Simulation summary

a Σ9(221) grain boundary in Cu with C in hole 2 and C in hole 3 and C for its roomy atom
functional: r2SCAN (our DFT code, relaxing)
segregation energy per defect: -1.09 eV
boundary energy: -1.84 J/m²
excess volume: 1.12 Å

oxygen adsorbed on Mo(110) after dosing 1 L O2 at 600 K
functional: kinetic Monte Carlo on PET-MAD (a learned potential)
oxygen coverage: 0.26 ML

B-on-Si defect in atomic layer 2 (site 1, next to 4 Si atoms) of the Si/amorphous Ti0.50Si0.50 junction, sample 12
functional: PET-MAD (a learned potential, unrelaxed)
segregation energy from the bulk: -0.0491 eV

amorphous Ti0.62Si0.38 contact on Si (sample 2) with Sb in place of the Si atom at site 8 in the film (adjacent to 8 Ti and 1 Si)
functional: r2SCAN (VASP, relaxed, spin orbit: False)
segregation energy from the bulk: -0.214 eV
shift of the electron barrier: 0.0343 eV
volume added by the dopant: 3.98 Å³

a Σ13(510) grain boundary in W with P in hole 1
functional: PET-MAD (a learned potential)
segregation energy per defect: -3.39 eV
excess volume: 0.516 Å

Si(001)/SiO2 interface (model A) with Si hopping via O-Si⁴⁺-O around site 1 (θ(Si-O-Si) = 118°, 132°)
functional: HSE06 (CP2K, on a learned potential's structure)
energy change in the hop: -0.836 eV
migration barrier: 0.344 eV

C for Si in plane 2 (site 3, with 1 Ti and 4 Si as neighbours) at a contact of amorphous Ti0.62Si0.38 on Si, sample 1
functional: a tunnelling model on r2SCAN (VASP, relaxed)
log10 of the contact resistivity in Ω cm²: -9.07

chemisorbed O on 1 ML Pd/Ir(111)
functional: the mean of r2SCAN and BEEF-vdW
O adsorption energy at 1/4 ML: -1.03 eV
O adsorption energy from 1/4 to 1/2 ML: -0.335 eV
change in work function at 1/4 ML: 0.84 eV
upright O vibration at 1/4 ML: 460 cm⁻¹
energy of swapping the top two layers under oxygen: 0.035 eV/atom

In-for-Si substitution in layer 4 of a-Ti0.50(Si,Ge)0.50/Si0.5Ge0.5 interface sample 17 (site 1, NN: 2 Ge + 2 Si)
functional: PET-MAD (a learned potential, unrelaxed)
segregation energy from the bulk: -0.244 eV

Rh Σ11(113) GB with P and H co-segregated to interstitial sites 1 and 2 respectively
functional: r2SCAN (VASP, on a learned potential's structure, coarse mesh)
segregation energy per defect: -0.489 eV
boundary energy: -0.814 J/m²

O/Pt(111) at +3% strain
functional: r2SCAN (VASP)
O adsorption energy at 1/4 ML: -1.65 eV
O adsorption energy from 1/4 to 1/2 ML: -1.12 eV
change in work function at 1/4 ML: 0.18 eV
upright O vibration at 1/4 ML: 431 cm⁻¹

P-on-Si defect in atomic layer 5 (site 1, next to 4 Si atoms) of the Si/amorphous Ti0.33Si0.67 junction, sample 1
functional: DFT (r2SCAN)
volume added by the dopant: -0.693 Å³
energy left once the dopant is taken out: 0.0010 eV
volume change left once the dopant is taken out, in size: 0.21 Å³